| crystal | symmetry | case | functional | remark | result |
|---|---|---|---|---|---|
| NbMnPd14 | No. 123 | neutral vacancy on the Pd sublattice (site 3 of 5), 32-atom cell, from the pure elements | r²SCAN+rVV10 | - | E_form 1.77 eV |
| Sr2LaF8 | Immm | - | PET-MAD-S 1.6 (machine-learned potential) | - | modulus of rigidity (Hill average) 31.04 GPa; isotropic Young's modulus in the Voigt–Reuss–Hill (VRH) scheme 82.73 GPa; Poisson's ratio (Hill) 0.333; vL (polycrystal) 4.871 km s⁻¹; S-wave velocity of the polycrystalline material 2.439 km s⁻¹; θD^el 342.2 K |
| VFePtPd | No. 119 | (100) facet, 7.5 Å film | PBEsol | doubtful | net magnetic moment μ 0.29 μ_B/atom |
| Sc5Co4Pd | No. 123 | (101) facet, 9.1 Å film | r2SCAN | - | E_surf 2.19 J/m^2 |
| La2CoRhO6 | R-3 | (11-20) surface, 11.2 Å film | r2SCAN | - | mean nearest-neighbour distance 2.044 Å; separation of the film's two opposite outermost atomic planes 10.48 Å; smallest interatomic separation 1.827 Å |
| In4HfSn2O12 | No. 1 | - | r²SCAN+rVV10 | doubtful: it includes the strain energy of another functional's geometry | enthalpy of formation -2.26 eV atom⁻¹ |
| Ba4Zr3O10 | No. 139 | Br replacing O (site 3 of 4), 1 in 20 | MS0 | doubtful: it includes the strain energy of another functional's geometry | ΔE_sub 4.52 eV |
| Sc2Pd3Au4 | No. 12 | (100) facet, 8.6 Å film | BLYP | - | E_vac − EF 3.03 eV |
| D022 NbAl3 | I4/mmm | Au substituting for Nb, 1 in 9 | MS0 | doubtful: it includes the strain energy of another functional's geometry | ΔE_sub 1.64 eV |
| U2Pt2In | No. 136 | (100) facet, 14.8 Å film | LDA | doubtful: it includes the strain energy of another functional's geometry | E_surf 1.83 J/m^2 |
| Y6BSe3S2 | No. 12 | - | PBEsol | without LO-TO splitting | top zone-centre optical mode 446 cm-1 |
| Hf2ZrTaFe8 | No. 156 | neutral vacancy on the Hf sublattice (next to 12 Fe, 3 Hf and 1 Ta), 36-atom cell, from the pure elements | PET-OMat-S (machine-learned potential) | - | E_form 2.82 eV |